First-principles data

crystal & case & functional & remark & result \\
\hline
gaseous HfCp & name: (cyclopentadienyl)hafnium & B2GP-PLYP-D3(BJ)//ωB97X-D3(BJ) & not checked against measurements; spin-contaminated & vertical ionization energy 5.98 eV; vertical electron affinity 0.18 eV \\
gaseous GaMe2(vinyl) & name: dimethyl(vinyl)gallium & CCSD(T)//ωB97X-D3(BJ) & not checked against measurements & vertical ionization energy 9.69 eV; adiabatic ionization energy 8.73 eV \\
gaseous IF4 & name: iodine tetrafluoride & CCSD(T)//ωB97X-D3(BJ) & not checked against measurements & vertical ionization energy 11.30 eV; adiabatic ionization energy 9.47 eV; vertical electron affinity 3.43 eV; adiabatic electron affinity 4.75 eV; anion vertical detachment energy 5.33 eV \\
gaseous IF6 & name: iodine hexafluoride & B2GP-PLYP-D3(BJ)//ωB97X-D3(BJ) & not checked against measurements & vertical ionization energy 11.04 eV; adiabatic ionization energy 10.43 eV; vertical electron affinity 4.22 eV; adiabatic electron affinity 5.28 eV; anion vertical detachment energy 6.14 eV \\
gaseous BH2(OH) & name: hydroxyborane & r²SCAN-D4//ωB97X-D3(BJ) & not checked against measurements & vertical ionization energy 11.60 eV; adiabatic ionization energy 10.67 eV \\
gaseous Hf(OMe)3(SMe) & name: (methanethiolato)trimethoxohafnium & PBE0-D3(BJ)//ωB97X-D3(BJ) & not checked against measurements & vertical ionization energy 8.27 eV; adiabatic ionization energy 7.89 eV \\
gaseous AlH2(nBu) & name: butyldihydridoaluminium & B2GP-PLYP-D3(BJ)//ωB97X-D3(BJ) & - & vertical ionization energy 9.53 eV; adiabatic ionization energy 8.54 eV \\
gaseous SnClBr & name: bromochlorotin & B2GP-PLYP-D3(BJ)//ωB97X-D3(BJ) & not checked against measurements & vertical ionization energy 9.90 eV; adiabatic ionization energy 9.71 eV; vertical electron affinity 1.38 eV; adiabatic electron affinity 1.62 eV; anion vertical detachment energy 1.74 eV \\
gaseous RuOCl & name: chlorooxoruthenium & B2GP-PLYP-D3(BJ)//ωB97X-D3(BJ) & not checked against measurements; a ground state's spin is unsure; lacks the spin-orbit correction & vertical ionization energy 9.33 eV \\
gaseous SeH(SiMe3) & name: hydrido(trimethylsilyl)selenium & ωB97M-V//ωB97X-D3(BJ) & not checked against measurements & vertical ionization energy 8.77 eV; adiabatic ionization energy 8.48 eV \\
gaseous GaCl(NH3) & name: amminechlorogallium & B2GP-PLYP-D3(BJ)//ωB97X-D3(BJ) & not checked against measurements & vertical ionization energy 8.73 eV; adiabatic ionization energy 8.05 eV \\
gaseous BI2 & name: boron diiodide & CCSD(T)//ωB97X-D3(BJ) & not checked against measurements & vertical ionization energy 7.74 eV; adiabatic electron affinity 1.96 eV; anion vertical detachment energy 2.69 eV \\